Computed values

r²SCAN+rVV10 predicts that the (213) surface of lithium zinc tin telluride (Li2ZnSnTe4) (I-42m) has a surface energy γ of 0.48 J/m2. r2SCAN meta-GGA predicts that the (310) surface of BaAu3Cd2 intermetallic (Cmcm) has a surface energy γ of 0.70 J/m2. r²SCAN+rVV10 predicts that the (100) surface of Ta5W intermetallic (C2/m) has a surface energy γ of 3.05 J/m2. r2SCAN meta-GGA gives the (11-26) surface of Ti7Al6 intermetallic (R-3m) a surface energy γ of 1.80 J/m2. r2SCAN meta-GGA predicts that the (100) surface of Fe8Ni intermetallic (I4/mmm) has a surface energy γ of 2.58 J/m2. r2SCAN meta-GGA gives the (111) surface of Pd2AgBi intermetallic (Fm-3m) a surface energy γ of 0.97 J/m2. r2SCAN meta-GGA gives the (0001) surface of Hf2TiN (P63/mmc) a surface energy γ of 2.20 J/m2. r2SCAN meta-GGA gives the (001) surface of titanium tantalum nitride (TiTaN) (P4/nmm) a surface energy γ of 1.90 J/m2. r²SCAN+rVV10 predicts that the (100) surface of thorium tantalum oxide (ThTa2O7) (C2/m) has a surface energy γ of 1.14 J/m2. r²SCAN+D4 predicts that the (0001) surface of AlSe (R3m) has a surface energy γ of 0.10 J/m2. r2SCAN meta-GGA gives the (111) surface of gallium bismuth arsenide (Ga8BiAs7) (F-43m) (remark: may be polar) a surface energy γ of 0.88 J/m2. r²SCAN+rVV10 gives the (102) surface of Ho2Mg (I4/mmm) a surface energy γ of 1.15 J/m2. r2SCAN meta-GGA gives the (001) surface of Tc3Co4Si (I4/mmm) a surface energy γ of 2.39 J/m2. r2SCAN meta-GGA gives the (10-14) Ge2TeSe surface (R-3m) a surface energy γ of 0.14 J/m2. r²SCAN+rVV10 gives the (11-1) Sb(N3)Cl4 surface (P2_1/c) a surface energy γ of 0.10 J/m2. r²SCAN+rVV10 predicts that the (011) surface of Ni4Pd5 intermetallic (Immm) has a surface energy γ of 1.77 J/m2.